At the DD-PBE0 on HSE06 geometries level, Co on C's site in C (Fd-3m) (charge -1, spin 1, about C3v symmetry, nucleus: Co with 4 C at 1.76 Å, part of the defect and with the most spin) (remark: not checked against measurements) shows an e²Qq/h (⁵⁹Co) of 198 MHz.